DFT results

According to DFT-r2SCAN, InGa3Se4 [No. 221] (remark: doubtful) has an InSe–GaSe mixing energy (Fm-3m endmembers as reference) of 16.45 meV/atom.